Simulation summary

Formula & Symmetry & Method & Remark & Heat of formation [eV/atom] & experiment \\
\hline
Mo3Te4 & R-3 & DFT-LDA & doubtful: it includes the strain energy of another functional's geometry & -0.28 & - \\
YPt$_{2}$P$_{2}$ & P4/nmm & GGA-PBEsol & - & -1.01 & - \\
CuFeBr$_{2}$I$_{2}$ & P1 & r²SCAN & - & -0.62 & - \\
ordered Sn$_{2.5}$Ge$_{0.5}$Pb$_{2}$ & Cm & MACE-MPA-0 (machine-learned potential) & - & 0.17 & - \\
MoInO$_{4}$ & Cmmm & BEEF-vdW & - & -1.76 & - \\
AgSe$_{2}$O$_{5}$ & C2/c & r2SCAN+D3(BJ) & doubtful & -0.67 & - \\
Al5Sb3Te3 & Pmm2 & GGA-PBEsol & - & -0.23 & - \\
CoNi$_{2}$In$_{3}$ & P$\bar{3}$m1 & r²SCAN & doubtful & -0.03 & - \\
ordered Zr$_{0.75}$Ti$_{0.25}$S$_{2}$ & P$\bar{4}$3m & DFT-LDA & - & -1.54 & - \\
MoS$_{2}$ & R$\bar{3}$m & rev-vdW-DF2 & - & -0.78 & MoS2 (hexagonal, P63/mmc): formation enthalpy = -275.7 kJ/mol (298 K) \\
tetradymite (Bi$_{2}$STe$_{2}$) & R$\bar{3}$m & optB88-vdW & doubtful: it includes the strain energy of another functional's geometry & -0.36 & - \\
Cd$_{7}$S$_{5}$Se$_{2}$ & C2/m & HSE & doubtful: it includes the strain energy of another functional's geometry & -0.63 & - \\
V$_{4}$AuAlSi$_{2}$ & P$\bar{6}$m2 & HSE & - & 0.05 & - \\
SnVS$_{2}$Se$_{2}$ & P$\bar{3}$m1 & HSE & doubtful: it includes the strain energy of another functional's geometry & -0.60 & - \\
BaPb2 & P-3m1 & SG4 & - & -0.46 & - \\
ScRh$_{4}$Al$_{3}$ & R$\bar{3}$m & GGA-PBEsol & - & -1.09 & - \\